Simulation summary

formula & space group & case & theory & remark & result \\
\hline
CuRh3(11-20) & R-3m & 5.3 Å thick film & BEEF-vdW & - & density of electronic states g(E) within roughly 0.2 eV on either side of the Fermi level 1.920 states/eV per atom \\
BiSi2Ti5 & Fmmm & Pb_Si, 1/8 substitution & TM & doubtful: it includes the strain energy of another functional's geometry & ΔE_sub 2.85 eV \\
ScRhCu4 & F-43m & Hf substituting for Sc, 1 in 4 & r2SCAN+SOC & - & density of electronic states g(E) within roughly 0.4 eV on either side of the Fermi level 0.611 states/eV per atom \\
FeMnSi & P-62m & - & r²SCAN & - & calculated band gap Eg 0.00 eV \\
Al3Nb2Pt & R-3m & - & vdW-DF3-opt2 & - & volume 15.6 Å^3/atom \\
CuS2Se3Y6 & C2/m & N_S, 1/8 substitution & PET-OMAD-S (machine-learned potential) & - & ΔE_sub 1.45 eV \\
Mg3P2S9Te10Zn18 & P1 & middle impurity pair & r2SCAN+D3(BJ)+SOC & doubtful: it includes the strain energy of another functional's geometry & E(pair) − E(isolated defects) 0.093 eV \\
Ba2Bi2Zn & Ibam & - & SG4 & doubtful: it includes the strain energy of another functional's geometry & ΔHf -0.74 eV/atom \\
IrRh2Ni5 & I4/mmm & neutral Ir vacancy, 32-atom cell, from the pure elements & PBEsol & - & ΔEf 1.69 eV \\
GaHfTa & Ima2 & - & PBEsol & - & θD from the mean sound velocity 354.9 K \\
AgInS3Ti & - & (010)-cut slab, ~8 Å thick, indexed on the ordered crystal's axes, outermost In replaced by Tl & PBEsol & - & calculated band gap Eg 0.00 eV \\
Ge2La3Ni2 & Immm & - & BEEF-vdW & - & density of electronic states g(E) within roughly 0.2 eV on either side of the Fermi level 0.865 states/eV per atom \\
Se4VZr(001) & P21 & 13.1 Å thick film & r²SCAN & - & density of electronic states g(E) within roughly 0.2 eV on either side of the Fermi level 0.238 states/eV per atom; spin polarization around the Fermi energy 69.47 %; largest on-site spin moment 1.449 Bohr magnetons \\
LaPd2Y & P4/mmm & neutral H_i, 32-atom supercell, referenced to the pure elements & PBEsol & - & ΔEf -0.47 eV \\
BFe2Rh6(111) & Fm-3m & 8.9 Å thick film & PBEsol+DMFT & - & largest lasting magnetic moment of any d shell in the paramagnetic regime 2.970 Bohr magnetons; largest instantaneous d-electron local moment 3.095 Bohr magnetons \\
ScMnGe & P4/nmm & (001) surface, 6.7 Å film & optB86b-vdW & - & magnetic moment 0.67 μ_B/atom \\
BePbS8Zn6 & Cm & neutral V_S (site 2 of 8), 32-site supercell & PBEsol & - & calculated width of the largest electronic gap close to EF 1.115 eV; calculated HOMO-LUMO gap 1.115 eV \\
AgAl6Sr & P4/mmm & - & WC & - & density of electronic states g(E) within roughly 0.4 eV on either side of the Fermi level 0.282 states/eV per atom \\
SeTa2Te2 & C2/m & - & LDA & doubtful: it includes the strain energy of another functional's geometry & ΔHf -0.43 eV/atom \\
Sr2Rh2GeSi & P4mm & neutral Rh vacancy, 24-atom cell, from the pure elements & vdW-DF3-opt2 & - & ΔEf 2.41 eV \\
La2PtGa & P21/m & (100) surface, 5.7 Å film & PBEsol & - & vacuum work function 2.67 eV \\
Na2ScSbSe4 & P2/m & Ge substituting for Sb, 1 in 4 & PBEsol & - & ΔE_sub 0.39 eV \\
Y9In3O2 & P-3m1 & Pb substituting for In (site 1 of 2), 1 in 6 & HISS & - & density of electronic states g(E) within roughly 0.4 eV on either side of the Fermi level 0.722 states/eV per atom \\
NiRh4Si2(0001) & R-3m & 13.1 Å thick film & vdW-DF-C09 & doubtful: it includes the strain energy of another functional's geometry & E_surf 2.31 J/m^2 \\
Nb2Pt3 & Immm & - & r2SCAN+SOC & doubtful: it includes the strain energy of another functional's geometry & ΔHf -0.71 eV/atom \\
Au2Pd5V(100) & I4/mmm & 3.9 Å thick film & r²SCAN & - & density of electronic states g(E) within roughly 0.2 eV on either side of the Fermi level 0.814 states/eV per atom \\
Ge3Nb2Ti3 & P63/mcm & Ta_Ti, 1/12 substitution & r²SCAN & - & density of electronic states g(E) within roughly 0.4 eV on either side of the Fermi level 0.684 states/eV per atom \\
S4Se2TaW2 & Cm & neutral V_S (site 2 of 4), 27-atom supercell, referenced to the pure elements & PBEsol & doubtful: it includes the strain energy of another functional's geometry & ΔEf 3.35 eV \\
PtAg2 & P-3m1 & (10-11) surface, 6.9 Å film & HSE06 & doubtful: it includes the strain energy of another functional's geometry & E_surf 1.31 J/m^2 \\
AuCo2Si4 & R-3m & Cd_Au, 1/4 substitution & r²SCAN & - & lattice parameter a 3.704 Å; c 24.72 Å; ⟨dNN⟩ (dopant site, 8-fold coordination) 2.760 Å; change in cell volume per atom 1.520 % \\
CdHg2Te3 & I-4m2 & - & LDA & - & calculated HOMO-LUMO gap 0.000 eV \\
AlAsGa5Sb5 & Pm & Ge_Ga (site 5 of 5), 1/20 substitution & PBEsol & - & calculated HOMO-LUMO gap 0.000 eV \\